formula  space group  theory  B0 [GPa]
indium(II) oxide (InO)  I4/mmm  SG4  91